DFT results

## beta-silicon nitride, Ga dopant on a Si site, defects of charge -1 at 1×10²⁰ cm⁻³, no scattering by free electrons or holes, mean over crystal directions
HSE06 (partly with r²SCAN force constants) + T-matrix and Boltzmann transport results
remark: the same calculation in r2SCAN missed its lab check on dopants that give free carriers; the defect's scattering is probably a little low; this method makes the pure crystal's conductivity far too high
added thermal resistivity at 300 K: 5.8 m K/kW